{"formula": "Ru2TiTa", "sg": "Pmma, no. 51", "case": "1 + 1 superlattice", "xc": "vdW-DF3-opt2", "calculated bandgap [eV]": 0.00}